Calculated properties

Q: What does HSE06 give for VNb2O6 in P4_2/mnm?
A: The electronic contribution to the dielectric constant is 7.83, the refractive index is 2.80, the birefringence is 0.384, the below-gap reflectance is 0.224 and the electronic polarizability αe is 17.2 Å³ per formula unit.

Q: What does HSE06 give for EuLiAsS3 in P2_1/c?
A: The electronic contribution to the dielectric constant is 5.92, the refractive index is 2.43, the birefringence is 0.234, the below-gap reflectance is 0.174 and the electronic polarizability αe is 19.3 Å³ per formula unit.

Task: estimate the r2SCAN result for ZnCsBP2O8 in P-1.
Answer: electronic contribution to the dielectric constant 2.46, ionic contribution to the dielectric constant 3.75, refractive index 1.57, birefringence 0.017, below-gap reflectance 0.049 and electronic polarizability αe 14.7 Å³ per formula unit

Q: What does HSE06 give for ZrPbF6 in Cmme?
A: The electronic contribution to the dielectric constant is 2.76, the refractive index is 1.66, the birefringence is 0.019, the below-gap reflectance is 0.062 and the electronic polarizability αe is 9.96 Å³ per formula unit.

Task: estimate the r2SCAN+U and HSE06 result for MoVTiO6 in P4_2nm (remark: has imaginary modes).
Answer: electronic contribution to the dielectric constant 6.86, refractive index 2.62, birefringence 0.029, below-gap reflectance 0.200, electronic polarizability αe 15.2 Å³ per formula unit and max. polar LO freq. 860 cm-1

Q: What does HSE06 give for AlCo2Nb2Sb in I-42d?
A: The electronic contribution to the dielectric constant is 20.7, the refractive index is 4.55, the birefringence is 0.003, the below-gap reflectance is 0.409 and the electronic polarizability αe is 20.5 Å³ per formula unit.

Task: estimate the r2SCAN+U and HSE06 result for FeCo2GeO6 in R3.
Answer: electronic contribution to the dielectric constant 5.27, ionic contribution to the dielectric constant 7.88, refractive index 2.30, birefringence 0.062, below-gap reflectance 0.155 and electronic polarizability αe 13.5 Å³ per formula unit

Task: estimate the r2SCAN result for NbY3O7 in P-1.
Answer: electronic contribution to the dielectric constant 4.43, ionic contribution to the dielectric constant 33.2, refractive index 2.10, birefringence 0.074, below-gap reflectance 0.127 and electronic polarizability αe 18.6 Å³ per formula unit

Q: What does HSE06 give for SeS2 in C2?
A: The electronic contribution to the dielectric constant is 5.88, the refractive index is 2.43, the birefringence is 0.850, the below-gap reflectance is 0.173 and the electronic polarizability αe is 11.3 Å³ per formula unit.

Q: What does HSE06 give for ZnSr3Ge2O8 in P-3m1?
A: The electronic contribution to the dielectric constant is 3.31, the refractive index is 1.82, the birefringence is 0.063, the below-gap reflectance is 0.085 and the electronic polarizability αe is 19.8 Å³ per formula unit.

Q: What does HSE06 give for BiAg3Y2S6 in C2/m?
A: The electronic contribution to the dielectric constant is 8.28, the refractive index is 2.88, the birefringence is 0.244, the below-gap reflectance is 0.235 and the electronic polarizability αe is 44.1 Å³ per formula unit.

Q: What does r2SCAN and r2SCAN+rVV10 give for Se2S in P2_1?
A: The electronic contribution to the dielectric constant is 7.60, the ionic contribution to the dielectric constant is 0.94, the refractive index is 2.76, the birefringence is 1.039, the below-gap reflectance is 0.219 and the electronic polarizability αe is 13.2 Å³ per formula unit.

Q: What does HSE06 give for sapphire (Al2O3)?
A: The electronic contribution to the dielectric constant is 3.05, the refractive index is 1.75, the birefringence is 0.007, the below-gap reflectance is 0.074 and the electronic polarizability αe is 4.11 Å³ per formula unit.
Experimentally, it has an electronic permittivity of 3.1 (single crystal, 300 K), a refractive index of 1.76 (sapphire, birefringent) and a size of the birefringence of 0.008 (corundum, single crystal, visible).

Task: estimate the PBEsol result for pyrochlore Sn2Gd2O7.
Answer: electronic contribution to the dielectric constant 4.66, ionic contribution to the dielectric constant 14.7, refractive index 2.16, birefringence 0.000, below-gap reflectance 0.134 and electronic polarizability αe 18.7 Å³ per formula unit

Q: What does HSE06 give for La3Si6N11 in P4bm?
A: The electronic contribution to the dielectric constant is 4.86, the refractive index is 2.20, the birefringence is 0.066, the below-gap reflectance is 0.141 and the electronic polarizability αe is 33.9 Å³ per formula unit.

Q: What does r2SCAN and PBEsol+U give for AgCrSnS4 in Imma?
A: The electronic contribution to the dielectric constant is 10.2, the ionic contribution to the dielectric constant is 4.07, the refractive index is 3.19, the birefringence is 0.090, the below-gap reflectance is 0.274 and the electronic polarizability αe is 25.9 Å³ per formula unit.